Computed values

According to r2SCAN+U, the (102) surface of CuBeO2 (space group P42/mmc) has a γ_surf of 1.40 J/m². According to DFT-r2SCAN, monoclinic BC2N(310) surface (space group #8) has a γ_surf of 1.16 J/m².